Simulation summary

crystal & symmetry & theory & remark & energy relative to the composition-weighted average of LaIn$_2$BiTe$_4$ and LaIn$_2$BiS$_4$ in their P2/m forms [meV/atom] \\
\hline
LaIn$_2$BiTe$_2$S$_2$ & P2/m & PBEsol & doubtful: the cell and its end members may not have kept one structure & 30.36 \\